Calculated properties

Formula & Symmetry & Theory & Result \\
\hline
BaHf$_4$Te$_8$ & R$\bar{3}$m & r²SCAN+rVV10 & closest Hf–Te contact distance 2.85 angstrom; closest Ba–Te contact distance 3.37 angstrom \\
MnRhRuSb & F$\bar{4}$3m & DFT (r2SCAN) & closest Mn–Rh contact distance 2.70 angstrom; closest Mn–Ru contact distance 2.70 angstrom; closest Ru–Sb contact distance 2.70 angstrom \\
cubic double perovskite BiBr$_6$Cs$_2$Cu & - & r²SCAN+rVV10 & closest Cu–Br contact distance 2.62 angstrom; closest Bi–Br contact distance 2.86 angstrom; closest Cs–Br contact distance 3.87 angstrom \\
NpO$_8$PuY$_2$ & P$\bar{1}$ & r²SCAN+U & closest Np–O contact distance 2.14 angstrom; closest Pu–O contact distance 2.14 angstrom; closest Y–O contact distance 2.32 angstrom \\
CaAuInAl & C2/m & DFT (r2SCAN) & closest Au–Al contact distance 2.63 angstrom; closest Au–In contact distance 2.88 angstrom; closest Ca–Au contact distance 3.02 angstrom \\
CaCs$_2$I$_6$Pu & Fm$\bar{3}$m & r²SCAN+U & closest Ca–I contact distance 3.09 angstrom; closest Pu–I contact distance 3.19 angstrom; closest Cs–I contact distance 4.44 angstrom \\
C$_2$H$_5$ClN$_6$PbS & P2$_1$/c & r²SCAN+rVV10 & closest N–H contact distance 1.02 angstrom; closest C–N contact distance 1.32 angstrom; closest C–S contact distance 1.71 angstrom; closest H–Cl contact distance 2.25 angstrom; closest Pb–N contact distance 2.42 angstrom \\
HfRh & Pnma & DFT (r2SCAN) & closest Hf–Rh contact distance 2.59 angstrom \\
CdI$_4$S$_8$Sb$_6$ & P$\bar{1}$ & r²SCAN+rVV10 & closest Sb–S contact distance 2.46 angstrom; closest Cd–S contact distance 2.67 angstrom; closest Sb–I contact distance 3.03 angstrom \\
Yb2(CN2)3 & R-3c & DFT (r2SCAN) & closest C–N contact distance 1.22 angstrom; closest Yb–N contact distance 2.30 angstrom \\
Al$_{10}$O$_{19}$Si$_2$ & Cmc2$_1$ & DFT (r2SCAN) & closest Si–O contact distance 1.60 angstrom; closest Al–O contact distance 1.69 angstrom \\
Au$_2$Pd & I4/mmm & DFT (r2SCAN) & closest Pd–Au contact distance 2.81 angstrom \\
Ag$_2$Cl$_9$K$_3$Np & P$\bar{3}$m1 & r²SCAN+U & closest Ag–Cl contact distance 2.62 angstrom; closest Np–Cl contact distance 2.62 angstrom; closest K–Cl contact distance 3.14 angstrom \\
GaGeSr & Imm2 & DFT (r2SCAN) & closest Ga–Ge contact distance 2.48 angstrom; closest Sr–Ga contact distance 3.27 angstrom \\
BrClNi$_2$Te$_2$ & Pmm2 & r²SCAN+rVV10 & closest Ni–Cl contact distance 2.31 angstrom; closest Ni–Br contact distance 2.40 angstrom; closest Ni–Te contact distance 2.50 angstrom \\
F$_9$LiPb$_2$Rb$_3$ & P$\bar{3}$m1 & DFT (r2SCAN) & closest Li–F contact distance 2.10 angstrom; closest Pb–F contact distance 2.26 angstrom; closest Rb–F contact distance 3.03 angstrom \\
B$_4$CoU & Pbam & DFT (r2SCAN) & NN B–B separation 1.69 angstrom; closest Co–B contact distance 2.23 angstrom; closest U–B contact distance 2.59 angstrom \\
Ac$_2$AlO$_6$V & C2/m & r²SCAN+U & closest Al–O contact distance 1.91 angstrom; closest V–O contact distance 1.98 angstrom; closest Ac–O contact distance 2.67 angstrom \\
CaGa$_4$Ir$_3$ & P4/mmm & DFT (r2SCAN) & NN Ir–Ir separation 2.46 angstrom; closest Ir–Ga contact distance 2.52 angstrom; closest Ca–Ir contact distance 3.19 angstrom \\
In$_2$MgRu & Cmcm & DFT (r2SCAN) & closest Ru–In contact distance 2.71 angstrom; closest Mg–Ru contact distance 2.77 angstrom \\
La$_2$Pd$_3$RhSb$_4$ & P$\bar{4}$m2 & DFT (r2SCAN) & closest Pd–Sb contact distance 2.61 angstrom; closest Rh–Sb contact distance 2.67 angstrom; closest La–Rh contact distance 3.43 angstrom \\
CuHf$_2$Mo & Fm$\bar{3}$m & DFT (r2SCAN) & closest Hf–Cu contact distance 2.83 angstrom; closest Hf–Mo contact distance 2.83 angstrom \\
FeSc$_3$Y & Pm$\bar{3}$m & DFT (r2SCAN) & closest Sc–Fe contact distance 2.47 angstrom; closest Y–Sc contact distance 3.49 angstrom \\
Np$_3$O$_{12}$Rb$_2$Zr & R$\bar{3}$m & r²SCAN+U & closest Np–O contact distance 1.98 angstrom; closest Zr–O contact distance 2.09 angstrom; closest Rb–O contact distance 3.37 angstrom \\
CuAg6 & I4/mmm & DFT (r2SCAN) & closest Cu–Ag contact distance 2.68 angstrom; NN Ag–Ag separation 2.89 angstrom \\
Ge$_2$Ir$_4$La & P4$_2$/mnm & DFT (r2SCAN) & closest Ir–Ge contact distance 2.54 angstrom; closest La–Ge contact distance 3.01 angstrom \\
A15 AuV$_3$ & - & DFT (r2SCAN) & NN V–V separation 2.44 angstrom; closest V–Au contact distance 2.73 angstrom \\
Ti3MoGa2 & Cmmm & DFT (r2SCAN) & closest Ti–Ga contact distance 2.65 angstrom; closest Ti–Mo contact distance 2.73 angstrom \\
CeCoKSe$_3$ & Cmcm & r²SCAN+rVV10 & closest Co–Se contact distance 2.40 angstrom; closest Ce–Se contact distance 2.91 angstrom; closest K–Se contact distance 3.28 angstrom \\
B$_6$Hf$_2$Nb & P6/mmm & DFT (r2SCAN) & NN B–B separation 1.80 angstrom; closest Nb–B contact distance 2.48 angstrom; closest Hf–B contact distance 2.49 angstrom \\
Cu2Au6Zn & P42/mnm & DFT (r2SCAN) & closest Au–Zn contact distance 2.64 angstrom; closest Cu–Au contact distance 2.74 angstrom \\
BaCu$_4$Si$_2$ & I4/mcm & DFT (r2SCAN) & NN Cu–Cu separation 2.35 angstrom; closest Cu–Si contact distance 2.40 angstrom; closest Ba–Cu contact distance 3.12 angstrom \\